Computed values

[PBEsol on HSE06 bands with spin–orbit coupling] hexagonal NaPSn (P6_3mc) (remark: doubtful): electron mobility at 300 K (in the basal plane) = 264.4 cm²/(V s)
[PBEsol on HSE06 bands with spin–orbit coupling] trigonal AlPSi (P3m1): electron mobility at 300 K (in the basal plane) = 514.8 cm²/(V s), electron mobility at 300 K (along c) = 581.2 cm²/(V s), electron mobility at 300 K (along the stress) = 581.2 cm²/(V s), electron mobility at 300 K (across the stress, on average) = 514.8 cm²/(V s), hole mobility at 300 K (mean over directions) = 137.9 cm²/(V s), hole mobility at 300 K (in the basal plane) = 195.5 cm²/(V s)
[PBEsol on HSE06 bands with spin–orbit coupling] tetragonal C2SiTi (P-4m2) (remark: doubtful): electron mobility at 300 K (in the basal plane) = 630.5 cm²/(V s), electron mobility at 300 K (along the stress) = 630.5 cm²/(V s)